{"formula": "zinc-blende CdS", "sg": "F-43m", "case": "interstitial Si", "xc": "r2SCAN", "remark": "the guest may have taken a host atom's site", "d_NN(Si–S) at q = +4 [Å]": 2.16, "d_NN(Si–S) at q = +2 [Å]": 2.19}